At the PBEsol level, LaSi2Ge2 (No. 164) shows a volumetric mass density of 5.369 g cm⁻³, a ⟨d_NN⟩ of 2.574 Å, a cell length a of 4.364 Å, a unit-cell edge length c of 6.384 Å and a mean Si-site bond distance (CN = 4) of 2.510 Å.
At the PBEsol level, TaNb3Ru4Sb4 (No. 215) shows a volumetric mass density of 9.775 g cm⁻³, a ⟨d_NN⟩ of 2.650 Å, a cell length a of 6.122 Å, an average bond length from Ta to its 4 closest atoms of 2.648 Å and an average bond length from Nb to its 4 closest atoms of 2.652 Å.
When WSi2 (P6422) is measured, the density is 10.12 g/cm³ (CrSi2 type (C40), X-ray density) and a = 4.614, c = 6.414 Å (hexagonal). According to r2SCAN, C40 tungsten disilicide has a volumetric mass density of 9.948 g cm⁻³, a ⟨d_NN⟩ of 2.564 Å, a cell length a of 4.581 Å, a unit-cell edge length c of 6.612 Å and a mean W-site bond distance (CN = 10) of 2.618 Å.
According to PBEsol, TaW3 (Fm-3m) has a volumetric mass density of 18.90 g cm⁻³, a ⟨d_NN⟩ of 2.755 Å, a cell length a of 6.362 Å, an average bond length from W to its 8 closest atoms of 2.755 Å and an average bond length from Ta to its 8 closest atoms of 2.755 Å.
When unstrained CaSe (Fm-3m) is measured, the density is 3.8 g/cm³. At the PBEsol level, rock-salt calcium selenide (No. 225) (+0.75% uniaxial deformation along [001]) shows a volumetric mass density of 3.894 g cm⁻³, a ⟨d_NN⟩ of 2.931 Å, a shortest Ca nearest-neighbour distance of 2.931 Å, a maximum first-shell bond length around calcium of 2.956 Å and a mean lateral strain ε_lat of -0.103 %.
According to PBEsol, WNi (No. 221) has a volumetric mass density of 15.42 g cm⁻³, a ⟨d_NN⟩ of 2.569 Å, a cell length a of 2.967 Å and a mean Ni-site bond distance (CN = 8) of 2.569 Å.
At the PBEsol level, Mg2TeSe (Cm) shows a volumetric mass density of 3.583 g cm⁻³, a ⟨d_NN⟩ of 2.632 Å, a cell length a of 16.08 Å, a length of lattice vector b of 4.403 Å, a unit-cell edge length c of 7.577 Å and a conventional-cell β of 118.1 degrees.
At the r2SCAN level, AlNbC (No. 160) shows a volumetric mass density of 5.789 g cm⁻³, a ⟨d_NN⟩ of 2.094 Å, a cell length a of 3.103 Å, a unit-cell edge length c of 13.61 Å and a mean Al-site bond distance (CN = 3) of 2.014 Å.
According to PBEsol, TiZr2N3 (I4/mmm) has a volumetric mass density of 6.787 g cm⁻³, a ⟨d_NN⟩ of 2.173 Å, a cell length a of 3.158 Å, a unit-cell edge length c of 13.36 Å and a mean Ti-site bond distance (CN = 6) of 2.217 Å.
When NbC (face-centred cubic, Fm-3m) is measured, the density is 7.85 g/cm³. According to PBEsol, NbC (niobium carbide) (No. 187) has a volumetric mass density of 7.675 g cm⁻³, a ⟨d_NN⟩ of 2.258 Å, a cell length a of 3.029 Å, a unit-cell edge length c of 2.856 Å and a mean Nb-site bond distance (CN = 6) of 2.258 Å.
According to r2SCAN, CsRbO6Br2 (No. 160) has a volumetric mass density of 4.130 g cm⁻³, a ⟨d_NN⟩ of 1.965 Å, a cell length a of 6.367 Å, a unit-cell edge length c of 16.29 Å, an average bond length from Rb to its 9 closest atoms of 3.187 Å and an average bond length from Cs to its 9 closest atoms of 3.209 Å.
According to PBEsol, AuInO2 (No. 194) has a volumetric mass density of 9.731 g cm⁻³ and a cell length a of 3.314 Å.
Measurements on unstrained BaTe (Fm-3m) find a density of 5.13 g/cm³ (298 K). According to PBEsol, rock-salt barium telluride ((110) in-plane biaxial strain of -2%) has a volumetric mass density of 5.376 g cm⁻³, a ⟨d_NN⟩ of 3.405 Å, a shortest Te nearest-neighbour distance of 3.405 Å, a maximum first-shell bond length around tellurium of 3.467 Å and an ε_zz (z normal to the (110) plane) of 1.562 %.
At the PBEsol level, TaVMoP3 (No. 174) shows a volumetric mass density of 8.218 g cm⁻³, a ⟨d_NN⟩ of 2.415 Å, a cell length a of 5.537 Å, a unit-cell edge length c of 3.201 Å and a mean V-site bond distance (CN = 6) of 2.386 Å.
At the PBEsol level, InAl2PAs2 (I-4m2) shows a volumetric mass density of 4.093 g cm⁻³, a ⟨d_NN⟩ of 2.457 Å, a cell length a of 4.059 Å, a unit-cell edge length c of 17.21 Å and a mean P-site bond distance (CN = 4) of 2.411 Å.
According to PBEsol, Hf2ZrC3 (No. 164) has a volumetric mass density of 10.82 g cm⁻³, a ⟨d_NN⟩ of 2.310 Å, a cell length a of 3.272 Å, a unit-cell edge length c of 8.014 Å and a mean Zr-site bond distance (CN = 6) of 2.328 Å.
According to PBEsol, Y3TiN4 (No. 221) has a volumetric mass density of 5.893 g cm⁻³, a ⟨d_NN⟩ of 2.355 Å, a cell length a of 4.709 Å, an average bond length from Y to its 6 closest atoms of 2.355 Å and an average bond length from Ti to its 6 closest atoms of 2.355 Å.
At the PBEsol level, InCu2Sn (No. 187) shows a volumetric mass density of 8.265 g cm⁻³, a ⟨d_NN⟩ of 2.584 Å, a cell length a of 4.083 Å, a unit-cell edge length c of 5.017 Å and a mean In-site bond distance (CN = 6) of 2.673 Å.
According to PBEsol, RuIrCuAg (No. 99) has a volumetric mass density of 13.87 g cm⁻³, a ⟨d_NN⟩ of 2.621 Å, a cell length a of 2.725 Å, a unit-cell edge length c of 7.491 Å and a mean Ag-site bond distance (CN = 8) of 2.703 Å.
At the PBEsol level, ScPt2 (No. 227) shows a volumetric mass density of 14.12 g cm⁻³, a ⟨d_NN⟩ of 2.776 Å, a cell length a of 7.425 Å and a mean Pt-site bond distance (CN = 6) of 2.625 Å.
At the PBEsol level, half-Heusler HfPtGe (No. 216) (+0.8% uniaxial deformation along [001]) shows a volumetric mass density of 12.95 g cm⁻³, a ⟨d_NN⟩ of 2.649 Å, a shortest Pt nearest-neighbour distance of 2.649 Å, a maximum first-shell bond length around platinum of 2.649 Å and a mean lateral strain ε_lat of -0.293 %.
At the PBEsol level, Ru2IrNi (P-6m2) shows a volumetric mass density of 14.54 g cm⁻³, a ⟨d_NN⟩ of 2.570 Å, a cell length a of 2.675 Å, a unit-cell edge length c of 8.347 Å and a mean Ir-site bond distance (CN = 12) of 2.662 Å.
At the r2SCAN level, Zr2As2S (No. 164) shows a volumetric mass density of 5.008 g cm⁻³, a ⟨d_NN⟩ of 2.642 Å, a cell length a of 3.794 Å, a unit-cell edge length c of 9.690 Å and a mean As-site bond distance (CN = 4) of 2.902 Å.
According to PBEsol, InBN2 (No. 115) has a volumetric mass density of 6.435 g cm⁻³, a ⟨d_NN⟩ of 1.776 Å, a cell length a of 2.919 Å, a unit-cell edge length c of 4.654 Å and a mean In-site bond distance (CN = 4) of 2.113 Å.